Mg2Zn3Se4Te (Imm2) was studied in SevenNet-0 (machine-learned potential), where its softest optical mode frequency at q = 0 (negative if unstable) equals 36.42 1/cm.
BaSrAl4O8 (P-31m) was studied in DFT (PBEsol), where its softest optical mode frequency at q = 0 (negative if unstable) equals 81.45 1/cm, its mean clamped-ion dielectric constant equals 3.155, its mean κ_lat (T = 300 K) equals 3.976 W/(m K), its basal-plane (⊥ c) lattice thermal conductivity at T = 300 K equals 4.411 W/(m K), its c-axis κ_lat at 300 K equals 3.106 W/(m K) and its isotopically pure lattice thermal conductivity κ_pure at 300 K, averaged over x, y and z equals 3.988 W/(m K).
Within DFT (r2SCAN), TiGe3O8 (C2/m) is found to have a softest optical mode frequency at q = 0 (negative if unstable) of 128.2 1/cm, a mean κ_lat (T = 300 K) of 22.78 W/(m K) and an isotopically pure lattice thermal conductivity κ_pure at 300 K, averaged over x, y and z of 23.37 W/(m K).
Within DFT (PBEsol), YGaF6 (Fm-3m) (under biaxial strain of -1% in the (001) plane) is found to have a softest optical mode frequency at q = 0 (negative if unstable) of -62.99 1/cm, a mean clamped-ion dielectric constant of 2.075, an isotropically averaged refractive index n(λ → ∞) of 1.440 and a birefringence (n_e − n_o) of 0.002.
cubic Mn2RuSn (F-43m) was studied in optPBE-vdW, where its softest optical mode frequency at q = 0 (negative if unstable) equals 137.6 1/cm.
Within DFT (PBEsol), Hf2SnN (P63/mmc) (at the lattice parameters of Hf2GeN) is found to have a softest optical mode frequency at q = 0 (negative if unstable) of 70.78 1/cm.
Within r2SCAN+D3(BJ), 2Ha-TaSe2 (-1.6% uniaxial strain parallel to [1-100]) is found to have a softest optical mode frequency at q = 0 (negative if unstable) of 17.15 1/cm.
Experimentally, Cu2GeS3 (phase not stated) has a thermal conductivity of 1.2 W/(m K) (300 K, with excess Ge). Within DFT (r2SCAN), Cu2GeS3 (Imm2) is found to have a softest optical mode frequency at q = 0 (negative if unstable) of 68.52 1/cm, a mean κ_lat (T = 300 K) of 6.596 W/(m K) and an isotopically pure lattice thermal conductivity κ_pure at 300 K, averaged over x, y and z of 6.651 W/(m K).
Mn2P (I4/mcm) ([001]–[110] shear strain: +3.6%) was studied in DFT (r2SCAN), where its softest optical mode frequency at q = 0 (negative if unstable) equals 169.3 1/cm.
Within SG4, TiNb3 (P4/mmm) is found to have a softest optical mode frequency at q = 0 (negative if unstable) of 105.3 1/cm.
Within DFT (PBEsol), ScHf2N2 (Immm) is found to have a softest optical mode frequency at q = 0 (negative if unstable) of 148.5 1/cm, an electron-phonon coupling parameter of 0.479 and a mean free path l_e of conduction electrons at 300 K of 5.442 nm.
Within DFT (r2SCAN), rock-salt PbSe (Fm-3m) (-1.2% biaxial strain in the (110) plane) is found to have a softest optical mode frequency at q = 0 (negative if unstable) of 25.55 1/cm.
Sr2IrH5 (I4mm) (+1.2% uniaxial strain parallel to [001]) was studied in DFT (LDA), where its softest optical mode frequency at q = 0 (negative if unstable) equals 114.3 1/cm.
Within hybrid DFT (HSE06), Rb2CdF2Cl2 (I4/mmm) (external pressure of 6 GPa) is found to have a softest optical mode frequency at q = 0 (negative if unstable) of 59.20 1/cm.
Ga4AlN5 (R3m) was studied in PET-OMAD-S (machine-learned potential), where its softest optical mode frequency at q = 0 (negative if unstable) equals 86.37 1/cm.
Within DFT (r2SCAN), CuSn4 (Ccce) (+1% uniaxial strain along [010]) is found to have a softest optical mode frequency at q = 0 (negative if unstable) of 35.79 1/cm.
wurtzite ZnO (P63mc) (+2.4% biaxial strain parallel to (10-10), zero out-of-plane strain) was studied in DFT (PBEsol), where its softest optical mode frequency at q = 0 (negative if unstable) equals 93.22 1/cm.
Within DFT (r2SCAN), Ba2MgS2Br2 (I4/mmm) (under biaxial strain of -2% in the (100) plane) is found to have a softest optical mode frequency at q = 0 (negative if unstable) of 55.15 1/cm, a mean clamped-ion dielectric constant of 4.023 and an isotropically averaged refractive index n(λ → ∞) of 2.006.
Cu3Au-type TiPt3 ([111] axis strained by +2%, remaining dimensions unchanged) was studied in DFT (PBEsol), where its softest optical mode frequency at q = 0 (negative if unstable) equals 92.25 1/cm.
Within DFT (r2SCAN), AlBN2 (Pmc21) is found to have a softest optical mode frequency at q = 0 (negative if unstable) of 264.4 1/cm, a mean κ_lat (T = 300 K) of 61.04 W/(m K) and an isotopically pure lattice thermal conductivity κ_pure at 300 K, averaged over x, y and z of 62.09 W/(m K).
Within SevenNet-0 (machine-learned potential), Ba4MgCd (P4/mmm) is found to have a softest optical mode frequency at q = 0 (negative if unstable) of 14.75 1/cm.
Within PET-OMat-S (machine-learned potential), Ti2GaN (R-3m) is found to have a softest optical mode frequency at q = 0 (negative if unstable) of 129.9 1/cm.
Within PET-OMat-S (machine-learned potential), Li2NaInCl6 (R3) (under biaxial strain of -2.4% in the (10-10) plane) is found to have a softest optical mode frequency at q = 0 (negative if unstable) of 77.21 1/cm.
D022 TaAl3 ([100]–[001] shear strain: +2.25%) was studied in DFT (PBEsol), where its softest optical mode frequency at q = 0 (negative if unstable) equals 162.7 1/cm.
Cs3AsO4 (P63) (at the lattice parameters of Tl3AsO4) was studied in DFT (PBEsol), where its softest optical mode frequency at q = 0 (negative if unstable) equals 49.81 1/cm, its mean clamped-ion dielectric constant equals 3.269, its isotropically averaged refractive index n(λ → ∞) equals 1.808 and its birefringence (n_e − n_o) equals 0.008.
TaNiB4 (Cmmm) was studied in PET-OMat-S (machine-learned potential), where its softest optical mode frequency at q = 0 (negative if unstable) equals -29.78 1/cm.
Cd2GeSiAs4 (I-4) (external pressure of 1.5 GPa) was studied in DFT (r2SCAN), where its softest optical mode frequency at q = 0 (negative if unstable) equals 46.37 1/cm.
K2EuCdBiSb (I212121) was studied in SevenNet-l3i5 (machine-learned potential), where its softest optical mode frequency at q = 0 (negative if unstable) equals 35.09 1/cm.
Within PET-OMat-S (machine-learned potential), ZrPt3Si2 (P6/mmm) is found to have a softest optical mode frequency at q = 0 (negative if unstable) of -50.30 1/cm.
VSn2S3Se3 (R3) (under biaxial strain of +2.4% in the (0001) plane) was studied in rev-vdW-DF2, where its softest optical mode frequency at q = 0 (negative if unstable) equals 50.82 1/cm.
Sc4BiSb3 (Cmmm) was studied in DFT (r2SCAN), where its softest optical mode frequency at q = 0 (negative if unstable) equals 66.71 1/cm.
Within MACE-MPA-0 (machine-learned potential), YCuZn (C2/m) is found to have a softest optical mode frequency at q = 0 (negative if unstable) of 71.24 1/cm.